{"compound": "L21 Co2GaMn", "system": "substitutional Ni impurity at the Ga site, 12.5% Ni", "method": "DFT (PBEsol)", "a-axis length [Å]": 5.626, "mean dopant–neighbour distance over the 8 closest atoms [Å]": 2.401, "per-atom volume change ΔV/V_0 [%]": -0.391}
{"compound": "O5PbSr4", "space_group": "I4", "method": "HSE06 hybrid DFT", "a-axis length [Å]": 8.141, "unit-cell parameter c [Å]": 5.219}
{"compound": "tetragonal scheelite BiO4V", "method": "r2SCAN meta-GGA", "a-axis length [Å]": 5.121, "unit-cell parameter c [Å]": 11.62, "lab value": "a = 5.147, c = 11.722 Å (tetragonal scheelite type)"}
{"compound": "C2Hf7N5", "space_group": "I4/mmm", "system": "substitutional Mo impurity at the Hf site (site 3 of 4), 14.3% Mo", "method": "r2SCAN meta-GGA", "a-axis length [Å]": 3.191, "unit-cell parameter c [Å]": 31.92, "mean dopant–neighbour distance over the 6 closest atoms [Å]": 2.275, "per-atom volume change ΔV/V_0 [%]": -2.103}
{"compound": "W4MoN5", "space_group": "P-6m2", "system": "Ta substituting for W (site 1 of 2), 1 in 16", "method": "r2SCAN meta-GGA", "a-axis length [Å]": 2.865, "unit-cell parameter c [Å]": 14.46, "mean dopant–neighbour distance over the 6 closest atoms [Å]": 2.200, "per-atom volume change ΔV/V_0 [%]": 0.470}
{"compound": "PbSnS3", "space_group": "Pnma", "system": "Al substituting for Sn, 1 in 8", "method": "r²SCAN+rVV10", "a-axis length [Å]": 8.667, "unit-cell parameter b [Å]": 3.790, "unit-cell parameter c [Å]": 14.00, "mean dopant–neighbour distance over the 6 closest atoms [Å]": 2.458, "per-atom volume change ΔV/V_0 [%]": -2.255}
{"compound": "Al2Co3Cu2", "space_group": "R3m", "system": "substitutional Ir impurity at the Co site (site 1 of 3), 16.7% Ir", "method": "r2SCAN meta-GGA", "a-axis length [Å]": 2.651, "unit-cell parameter c [Å]": 43.29, "mean dopant–neighbour distance over the 12 closest atoms [Å]": 2.633, "per-atom volume change ΔV/V_0 [%]": 2.793}
{"compound": "Lu3Pd4", "space_group": "R-3", "system": "substitutional Cu impurity at the Pd site (site 2 of 3), 1 in 16", "method": "r2SCAN meta-GGA", "a-axis length [Å]": 12.91, "unit-cell parameter c [Å]": 5.612, "mean dopant–neighbour distance over the 8 closest atoms [Å]": 2.900, "per-atom volume change ΔV/V_0 [%]": -0.158}